cubic Al1 Cr6 Ge1 (No. 200), lattice parameters set to Mo6AlGe values; HSE06; lowest ω_opt(Γ) (< 0 if imaginary) 121.8 1/cm
Sc2HfIr2 (P-3m1); PBEsol; lowest ω_opt(Γ) (< 0 if imaginary) 122.2 1/cm; phonon-limited in-plane resistivity ρab at 300 K 16.17 μΩ cm; phonon-limited electrical resistivity ρc at 300 K 13.70 μΩ cm; electron-phonon coupling strength λ 0.267; mean free path of electrons at 300 K 9.648 nm